Calculated properties

| Crystal | Symmetry | Method | Binding energy per atom relative to free atoms (SOC included) [eV/atom] |
|---|---|---|---|
| Li4YOsO6 | C2 | r²SCAN | 5.16 |